Co2CrAl intermetallic (Fm-3m, No. 225)
functional: DFT-r2SCAN
volume: 11.4 Å³ per atom

C16H14CuIN2S3 (P-1, No. 2)
functional: r²SCAN+rVV10
formation energy: 0.01 eV per atom

yttrium telluride (Y2Te3) (P-1, No. 2)
functional: r²SCAN+rVV10
energy above hull: 11 meV/atom
cohesive energy: 4.91 eV/atom
density: 5.32 g/cm³
formation energy with spin-orbit coupling: -1.665 eV/atom

BaSrCrAmO6 (C2/c)
functional: r²SCAN+U
sizes of spin moments (with spin-orbit coupling, Cr): 2.36 μB
sizes of spin moments (with spin-orbit coupling, Am): 3.78 μB